DFT results

Compound & Symmetry & Method & Mean atomic volume [Å^3/atom] \\
\hline
SbGa$_3$N$_3$As & Cm, No. 8 & r2SCAN & 15 \\